At the HISS level, substitutional N on an O site near the amorphous HfO₂/amorphous InGa₃Zn₂O₈ interface (a-InGa₃Zn₂O₈ side, 0.6 Å from interface 1, local coordination 1 Ga + 1 Hf + 1 Zn) (remark: one site in one model; the glass itself may hold the carrier; includes a wider rearrangement of the stack; not converged with the cell's size; an unsure charge correction; the same calculation in HSE06 missed its lab check) shows a transition level above valence band of amorphous InGa3Zn2O8 (+5/+3) of 2.86 eV. At the HSE level, substitutional N on an O site near the amorphous Al₂O₃/amorphous InGa₃Zn₂O₈ interface (a-InGa₃Zn₂O₈ side, 0.2 Å from interface 1, local coordination 1 Al + 1 Ga + 1 Zn) (remark: one site in one model; the glass itself may hold the carrier; a nearby site is lower; a lower state of another sort isn't counted; includes a wider rearrangement of the stack; not converged with the cell's size; an unsure charge correction; its depth differs with its charge; this method missed its lab check) shows a transition level above valence band of amorphous InGa3Zn2O8 (+5/+4) of 0.56 eV, a transition level below conduction band of amorphous InGa3Zn2O8 (+5/+4) of 2.30 eV, a transition level above valence band of amorphous Al2O3 (+5/+4) of 0.30 eV and a transition level below conduction band of amorphous Al2O3 (+5/+4) of 5.14 eV.